Computed values

| compound | space group | experimental value | theory | result |
|---|---|---|---|---|
| RbScTe4 | P4/nbm | - | hybrid DFT (HSE06) | calculated Eg^dir 1.19 eV; calculated energy gap including spin-orbit interaction 0.35 eV |
| AlOI | Pmmn | - | r2SCAN+D4 | calculated Eg^dir 2.62 eV |
| FePSe | P21212 | - | hybrid DFT (HSE06) | calculated Eg^dir 1.78 eV |
| Pb2ZnTe3 | R3m | - | hybrid DFT (HSE06) | calculated Eg^dir 1.25 eV |
| syngenite (K2Ca(SO4)2·H2O) | - | - | hybrid DFT (HSE06) | calculated Eg^dir 7.45 eV |
| PbHg2I3Cl3 | R3 | - | hybrid DFT (HSE06) | calculated Eg^dir 1.50 eV |
| indium(III) fluoride (InF3) | Pm-3m | InF3 (R-3c): band gap 8.2 eV | hybrid DFT (HSE06) | calculated Eg^dir 6.89 eV |
| ScCuAsI | P-3m1 | - | hybrid DFT (HSE06) | calculated Eg^dir 1.98 eV |